- hydroxylated m-HfO2(-111) (2.3 terminal OH nm⁻², 2.3 bridging OH nm⁻²), reaction O-H* + Si(OEt)4 → O-Si(OEt)3* + EtOH (first ligand exchange), 1.31 nm² supercell: RPBE//r2SCAN+rVV10 (remark: r2SCAN+rVV10 missed its lab check on barriers) barrier height referenced to the adsorbed state 0.56 eV, ETS relative to separated reactants 1.23 eV, reverse barrier from the adsorbed products 0.99 eV, overall activation energy, largest rise from any state to a later one, with desorption included 1.23 eV
- amorphous form of InGaZnO4, Zn atom (bonded to 4 O; to 5 O without the defect; 2.48 Å from the defect) at an O vacancy (charge 0; the missing O was bonded to 3 In and 1 Zn; nearest metals In at 1.5 Å, In at 2.0 Å, In at 2.4 Å, Zn at 2.5 Å and Zn at 3.1 Å): DFT-r2SCAN (remark: not checked against measurements; a learned potential made the glass; with the core hole its sign may differ) initial-state chemical shift of the Zn 1s binding energy from its mean in the defect-free film 0.44 eV, ΔEB(Zn 1s, initial state) with respect to the same site in the defect-free cell 0.42 eV
- gas-phase dissociation AlMeI → AlI + CH3: r2SCAN-D4//ωB97X-D3(BJ) (remark: not checked against measurements) energy required to break the bond at T = 0 K 1.65 eV
- wurtzite GaN in P63mc, vacancy on the N sublattice (V_{N}), net magnetization 1 μB (q = +2), 0 μB (q = +1): HISS (remark: one charge is never the lowest (negative U); such values missed their lab check) Eem^vert (e⁻ capture, initial q = +2) 2.19 eV, Franck-Condon photoionization energy for hole release from charge +2 1.87 eV
- Cu3AsS4 in P-43m, r²SCAN geometry: PBEsol + Boltzmann transport with a constant relaxation time (remark: the same calculation in r2SCAN missed its lab check on Hall coefficients for a constant mean free path; the mean Hall coefficient's sign depends on the scattering that is assumed) ordinary low-field Hall coefficient RH at 295 K (negative for electrons) -1.68 ×10⁻¹⁰ m³/C
- Si-H bond cleavage in Si(GeH3)(OH)2-H (SiGe cluster model) by aqueous HF, explicit solvation by 3 further H2O, 1 mol dm⁻³ etchant, associative mechanism as an alternative to the lowest route found: ωB97M-V/SMD//B3LYP-D4 (remark: this method missed its lab check; a structure keeps a stray imaginary mode) free energy of activation ΔG_act (25 °C, max. rise from reactants or any prior minimum) 71.6 kJ/mol
- non-crystalline In-Ga oxide of metal composition In:Ga = 3:1, O atom (bonded to 3 In; 3.09 Å from the defect) at an O vacancy holding one H (charge +1; as H on metal; the missing O was bonded to 1 In and 2 Ga; nearest metals Ga at 1.7 Å, In at 2.2 Å, Ga at 2.4 Å, Ga at 2.7 Å and Ga at 3.5 Å): DFT-r2SCAN (remark: such values missed their lab check; a learned potential made the glass) nuclear quadrupole coupling constant C_Q of ¹⁷O 6.31 MHz, EFG asymmetry parameter η 0.41
- rutile-type TiO2 with 2 substitutional La on the Ti sublattice and 1 vacancy on the O sublattice per 8-formula-unit cell, lowest-energy configuration found, (001) film under 0% biaxial strain, space group P1, ideal rutile axes with a ≤ b, single domain, constant strain, 0 K: r2SCAN+rVV10 with PBEsol's Born charges and ε∞ (remark: this method missed its lab check; the rutile cell is partly reconstructed; r2SCAN+rVV10 missed a lab check of how strain shifts anatase's soft mode; undoped rutile TiO2 comes out much too soft) electric-field-induced polarisation at 1 MV/cm along the softer of the two film-normal directions 2.13 μC/cm², stored energy density U (E = 1 MV/cm, out of plane, softer polarity) 1.07 J/cm³
- α-cristobalite SiO2(101) with 4.9 single silanols per nm², band of the O-H stretch of hydrogen-bonded OH bonded to Si (the lower in wavenumber of 2 such; one mode per cell) at the reacting site after the step O-H* + HfCp(NMe2)3 → O-Hf(C5H5)(NMe2)2* + HNMe2, 1.6 nm² cell: r2SCAN+rVV10 (remark: not checked against measurements; the product may have lower forms) infrared intensity per cell for polarization perpendicular to the surface 860 km/mol
- clean Cu2O(111) surface, ordered monolayer of the amine C12H27N (R-NH2 → RNH2*, R = dodecyl), 3.23 molecules/nm², 1 per cell: rev-vdW-DF2 (remark: this kind of calculation missed its lab check; such tilts were far too large; a non-stoichiometric surface may be more stable; includes a rearrangement of the surface) chain tilt θt away from the perpendicular to the surface 53 deg
- F–Al pair (neutral atoms, isolated), lowest-energy electronic state found: scalar-relativistic r2SCAN highest occupied molecular orbital energy at a separation of 1.4 Å -5.93 eV
- clean TiN(100), surface Ti atom (bonded to 5 N, and to O of the adsorbate; 0.1 Å below the adsorbate-free surface's top heavy atom; one of 2 alike) beside intact adsorbed hexafluoroacetylacetone (enol), adsorption density 0.86 nm⁻²: RPBE ΔSCF on r2SCAN+rVV10 geometries (remark: its lab check passed, but had no case like this; at best metastable, as a reacted form is lower) Ti 2p3/2 binding energy shift relative to the substrate peak 0.22 eV
- reactant complex (RC) for the insertion reaction PtCl2(CO)2 + SiCl2 → Pt(SiCl3)Cl(CO)2 in the gas phase, singlet state: r2SCAN-D4//ωB97X-D3(BJ) (remark: not checked against measurements) enthalpy at 298 K with respect to the infinitely separated reactants -32.8 kJ/mol
- amorphous InGaZnO_x (In/Ga/Zn molar ratio 2/1/1), O atom (of a hydroxyl; neighbours In at 2.18 Å (which has 5 O), In at 2.28 Å (6 O), In at 2.38 Å (5 O); H at 0.977 Å; 0.98 Å from the defect) at interstitial H (charge +1; as a hydroxyl; nearest metals In at 2.6 Å, Ga at 2.6 Å, In at 2.7 Å, Ga at 2.8 Å and In at 2.8 Å), broadening of 1 eV, energy axis shifted so the ZnO peak matches experiment: r2SCAN with a full core hole (remark: not checked against measurements; a learned potential made the glass) maximum cross-section σ_max of the 1st of 3 O K-edge absorption peaks 1.37 Mb, O K-edge XANES peak height (absolute cross section, 2nd of 3 peaks) 0.82 Mb, O K-edge XANES peak cross-section (peak 3 of 3) 0.42 Mb
- gas-phase dissociative ionization e⁻ + Pt(cod) → Pt⁺ + cod + 2 e⁻, cod: 1,5-cyclooctadiene: r2SCAN-D4//ωB97X-D3(BJ) (remark: not checked against measurements; includes a large, rough spin-orbit shift) thermodynamic threshold (T = 0 K) 11.99 eV
- non-crystalline In-Zn oxide of metal composition In:Zn = 1:3, Zn atom (bonded to 4 O; 3.25 Å from the defect) at an O vacancy holding two H (charge 0; as two H on metals; the missing O was bonded to 2 In and 2 Zn; nearest metals Zn at 1.9 Å, Zn at 2.3 Å, In at 2.4 Å, In at 2.6 Å and Zn at 2.7 Å): LAK on r2SCAN geometries (remark: such values missed their lab check; a learned potential made the glass; includes a lasting rearrangement of the glass) ⁶⁷Zn quadrupole coupling C_Q (eQV_zz/h) -15.9 MHz
- Ge at the [-111] Σ13 (431) symmetric tilt grain boundary in bcc Mo, substitutional at a Mo site 1.7 Å from the GB plane, one solute per 1.01 nm²: DFT-r2SCAN (remark: this method missed its lab check) E_seg relative to a substitutional site in bulk Mo (negative if bound) -0.44 eV
- single Zn atom on free-standing graphene with a divacancy co-doped by N and O alternating over its 4 rim sites, TS for passing through the sheet: r2SCAN+rVV10 normal distance to the central plane of the 2D layer 0.97 angstrom, electrons lost by Zn according to Bader charge analysis 0.81 e, shortest Zn-N distance 2.06 angstrom, shortest Zn-O distance 2.19 angstrom, distortion energy of the sheet 0.28 eV
- fluorinated monoclinic ZrO2(-111), with 18.0 F per nm², ligand transfer F* + HBr → Br* + HF, which hands Br to a top Zr atom (originally bonded to 5 F and 3 O), 1.33 nm² cell: HSE06-D3(BJ)//r2SCAN+rVV10 (remark: r2SCAN+rVV10 missed its lab check on barriers; no saddle was found; the ligand ends on another atom; the starting site has a lower form; the surface is metastable, as it has a lower form) E(TS) − E(adsorbed state) 0.53 eV
- Cu in Fm-3m, Ni_Cu at the (111) extrinsic stacking fault: PBEsol on r2SCAN geometries (remark: not checked against measurements) E_seg at the site nearest the fault plane, negative for binding 0.016 eV, minimum segregation energy among sites near the fault, negative if attractive 0.008 eV
- alpha-Al2O3 in R-3c, N on O's site, in its lowest form at each charge: DD-r2SCAN (remark: the spin is unsure; not checked against measurements) lowest principal elastic dipole moment at charge +1 and EF = Ev (positive sign: defect expands the lattice) -0.8 eV, intermediate principal component of the defect elastic dipole in charge state +1, Fermi energy at the valence-band maximum, positive for a defect that expands the host 6.9 eV, highest elastic dipole principal value for the defect with charge +1, Fermi level at the top of the valence band (expansion positive) 12.2 eV
- H transfer to the surface, SiH3OC(CH3)(CHC(CH3)(O))* → SiH2OC(CH3)(CHC(CH3)(O))* + H*, on Ir(211): rev-vdW-DF2 (remark: it probably has a faster way to split; the saddle is mainly another motion than the bond's breaking) stretched Si-H bond length in the TS geometry (bond breaking) 1.59 angstrom, modulus of the imaginary harmonic frequency of the transition structure on a rigid slab 39 1/cm, net Bader charge of the adsorbate at the transition state -0.24 e, ZPE correction to the forward barrier -0.04 eV
- bare (001) face of tetragonal-phase SrTiO3, terminated by a TiO2 plane, etch step *TiF + HF(g) → *TiF-F + H (on 1 O) (HF splitting its H-F bond; once the site has reacted with 1 HF), 1.21 nm² supercell: HSE06-D3(BJ)//r2SCAN+rVV10 (remark: not checked against measurements) adsorption energy of the unreacted molecule (negative = exothermic) -0.94 eV
- tetragonal (P42/nmc) phase of HfO2 doped with La on 6.25% of cation sites, with 1.56% of the O sites vacant for charge compensation, -3% biaxial strain relative to the polar phase's (001) plane, lowest-energy orientation for this phase, one Hf30La2O63 SQS cell: DFT-r2SCAN (remark: not checked against measurements; the tetragonal cell is distorted, and is tetragonal only on average) shortest pseudocubic lattice parameter 4.905 angstrom, intermediate pseudocubic lattice parameter 5.123 angstrom, largest pseudocubic lattice parameter 5.226 angstrom